RPBE run on Mo (space group Im-3m, No. 229), ordered alloy with W on 1 of 16 Mo sites, Mo15W cell in Pm-3m, no net charge, uniaxial-stress tension in [100], other stress components zero (remark: not checked against measurements; earlier instabilities weren't tested) finished: theoretical tensile strength, taken at the first true-stress peak = 27.3 GPa, engineering tensile strain at peak stress = 12.5 %
DFT-r2SCAN run on FeCo (space group Pm-3m, No. 221), tensile loading in the [110] direction, uniaxial stress state (remark: the same calculation in PBEsol missed its lab check; in PBEsol an instability sets in before the peak) finished: theoretical tensile strength, taken at the first true-stress peak = 41.1 GPa
RPBE run on ZrBaO3 (space group Pm-3m, No. 221), cubic perovskite structure, stretched along [100] with the remaining stresses relaxed to zero (remark: the same calculation in r2SCAN missed its lab check; in r2SCAN an instability sets in before the peak) finished: theoretical tensile strength, taken at the first true-stress peak = 17.0 GPa
RPBE run on TaAl3 (space group I4/mmm), D022 structure, under a constant hydrostatic pressure of 4 GPa, in tension along [001], other stresses relaxed, stress and strain counted from the hydrostatic state (remark: not checked against measurements; in r2SCAN an instability sets in before the peak) finished: theoretical tensile strength, taken at the first true-stress peak = 32.5 GPa, engineering tensile strain at peak stress = 25 %
DFT-r2SCAN run on IrO2 (space group P4_2/mnm, No. 136), rutile-type, [110] uniaxial tension, all other stress components relaxed (remark: this method missed its lab check; in r2SCAN an instability sets in before the peak) finished: theoretical tensile strength, taken at the first true-stress peak = 39.0 GPa, ratio of theoretical strength to Young's modulus (σ_th/E) = 0.083
HSE06 on r²SCAN geometries run on CdS (space group P6_3mc, No. 186), hexagonal wurtzite, tensile loading parallel to [0001], cell otherwise free to deform (remark: the same calculation in r2SCAN missed its lab check) finished: theoretical tensile strength (estimated at the strain of the r2SCAN stress peak) = 10.0 GPa
DFT-PBEsol run on Ru (space group Fm-3m, No. 225), tensile loading in the [210] direction, uniaxial stress state (remark: the same calculation in r2SCAN missed its lab check; in r2SCAN an instability sets in before the peak) finished: theoretical tensile strength, taken at the first true-stress peak = 42.6 GPa
DFT-PBEsol run on a perfect crystal of fcc Ir, pulled normal to (112) at 0 K with the lateral lattice held and no shear, in its smallest cell, which allows no slip (remark: not checked against measurements) finished: theoretical tensile strength (peak normal stress) = 52.9 GPa
DFT-r2SCAN run on InAs (space group F-43m), under a constant hydrostatic tension of 2 GPa, in tension along [111], other stresses relaxed, stress and strain counted from the hydrostatic state (remark: not checked against measurements) finished: theoretical tensile strength, taken at the first true-stress peak = 8.03 GPa, engineering tensile strain at peak stress = 14.1 %
RPBE run on ZrO2 (space group P4_2/nmc, No. 137), tetragonal phase, pulled along [100] with every other stress component zero (remark: the same calculation in r2SCAN missed its lab check; the functionals may not fail in the same way; in r2SCAN an instability sets in before the peak) finished: theoretical tensile strength, taken at the first true-stress peak = 8.80 GPa
DFT-PBEsol run on TiO2 (space group I4_1/amd, No. 141), anatase, tension in the [110] direction, remaining stresses allowed to relax (remark: the same calculation in r2SCAN missed its lab check; in r2SCAN an instability sets in before the peak) finished: theoretical tensile strength, taken at the first true-stress peak = 46.8 GPa
HSE06 on r²SCAN geometries run on GeTe (space group R3m), polar rhombohedral structure, in tension along [2-1-13], other stresses relaxed (remark: the same calculation in r2SCAN missed its lab check; a rough estimate, from a coarse k-mesh; the functionals may not fail in the same way) finished: theoretical tensile strength (estimated at the strain of the r2SCAN stress peak) = 1.67 GPa
rev-vdW-DF2 run on Sb2Te3 (space group R-3m, No. 166), tetradymite structure, [10-10] tension, transverse and shear stresses relaxed (remark: the same calculation in r2SCAN+rVV10 missed its lab check; in r2SCAN+rVV10 an instability sets in before the peak) finished: theoretical tensile strength, taken at the first true-stress peak = 5.73 GPa
RPBE run on RuSi (space group Pm-3m), under a constant hydrostatic pressure of 8 GPa, in tension along [111], other stresses relaxed, stress and strain counted from the hydrostatic state (remark: not checked against measurements; in r2SCAN an instability sets in before the peak) finished: theoretical tensile strength, taken at the first true-stress peak = 22.4 GPa, engineering tensile strain at peak stress = 27.5 %
RPBE run on SnAg3 (space group Pmmn, No. 59), D0a, axes ordered b < c < a, [001] tension with all other stress components relaxed to zero (remark: the same calculation in r2SCAN missed its lab check; in r2SCAN an instability sets in before the peak) finished: theoretical tensile strength, taken at the first true-stress peak = 3.85 GPa
DFT-PBEsol run on Al3Nb (space group I4/mmm, No. 139), D022 structure, uniaxial tension along [100] at a constant hydrostatic pressure of 8 GPa, all other stress components relaxed, stress and strain measured from the hydrostatic state (remark: not checked against measurements; in r2SCAN an instability sets in before the peak) finished: theoretical tensile strength, taken at the first true-stress peak = 25.2 GPa, engineering tensile strain at peak stress = 14.4 %
RPBE run on TiN (space group Fm-3m), ordered alloy with Mo on 1 of 8 Ti sites, neutral Ti7MoN8 cell of symmetry Fm-3m, in tension along [100], other stresses relaxed (remark: not checked against measurements; earlier instabilities weren't tested; the pure host has one before its peak) finished: theoretical tensile strength, taken at the first true-stress peak = 28.2 GPa, engineering tensile strain at peak stress = 12.5 %
DFT-r2SCAN run on substitutional Pb at the Σ9 (221)[1-10] symmetric tilt grain boundary of fcc Al, coverage of 1 Pb per 0.48 nm² of grain boundary, strained in tension perpendicular to the boundary at 0 K without Poisson contraction, 80-site bicrystal supercell with a smallest lateral dimension of 5.6 Å and boundaries separated by 14 Å (remark: not checked against measurements; a rearranged structure's, as it gave way in part first, so it may depend much on the loading steps; usually a few % past an instability) finished: theoretical tensile strength (peak normal stress) = 5.5 GPa
RPBE run on Co (space group P6_3/mmc, No. 194), uniaxial tension along [0001] superimposed on a constant hydrostatic pressure of 4 GPa, other stress components relaxed, stress and strain relative to the hydrostatic state (remark: not checked against measurements; in PBEsol an instability sets in before the peak) finished: theoretical tensile strength, taken at the first true-stress peak = 36.2 GPa, engineering tensile strain at peak stress = 27.5 %
DFT-PBEsol run on W (space group Im-3m, No. 229), ordered alloy with Zn on 1 of 16 W sites, W15Zn cell in Pm-3m, no net charge, uniaxial-stress tension in [100], other stress components zero (remark: not checked against measurements; earlier instabilities weren't tested) finished: theoretical tensile strength, taken at the first true-stress peak = 23.8 GPa, engineering tensile strain at peak stress = 12.5 %, relative change in theoretical tensile strength σ_th vs. the pure host = -20.1 %
HSE06 on r²SCAN geometries run on Si3N4 (space group P31c, No. 159), α-Si3N4 prototype, [10-10] tension, other five stress components relaxed (remark: the same calculation in r2SCAN missed its lab check) finished: theoretical tensile strength (estimated at the strain of the r2SCAN stress peak) = 56.5 GPa
DFT-r2SCAN run on Ge (space group Fd-3m), ordered alloy with Ga on 1 of 16 Ge sites, neutral Ge15Ga cell of symmetry R3m, in tension along [111], other stresses relaxed (remark: not checked against measurements; earlier instabilities weren't tested) finished: theoretical tensile strength, taken at the first true-stress peak = 14.9 GPa, engineering tensile strain at peak stress = 18.6 %, relative change in theoretical tensile strength σ_th vs. the pure host = 2.6 %
DFT-PBEsol run on CdSe (space group P6_3mc, No. 186), hexagonal wurtzite, tensile loading parallel to [0001], cell otherwise free to deform (remark: the same calculation in r2SCAN missed its lab check) finished: theoretical tensile strength, taken at the first true-stress peak = 8.92 GPa
RPBE run on fcc Cu Σ5(210)[001] STGB (Sc on a host site at the boundary), coverage of 1 Sc per 0.14 nm² of grain boundary, strained in tension perpendicular to the boundary at 0 K without Poisson contraction, 30-site bicrystal supercell with a smallest lateral dimension of 3.6 Å and boundaries separated by 12 Å (remark: not checked against measurements; a rearranged structure's, as it gave way in part first, so it may depend much on the loading steps; usually a few % past an instability) finished: theoretical tensile strength (peak normal stress) = 10.6 GPa